Simulation summary

Compound, Case, Functional, Remark, Core-level C 1s binding-energy shift (relative to C bonded to 3 H and Si in gaseous SiMe3(NC4H8)) [eV]
a-SiO2 (4.1 OH/nm²), "C atom (in C6H14NSi; bonded to 3 H and Si; one of 2 alike) of the adsorbed product of the step O-H* + SiMe3(NC4H8) → O-SiMe2(NC4H8)* + CH4, θ = 0.69 nm⁻²", PBEsol ΔSCF on r²SCAN+rVV10 geometries, "not checked against measurements; one small patch, and a learned potential made the glass; the surface is metastable, as it has a lower form; the product may have lower forms", 0.29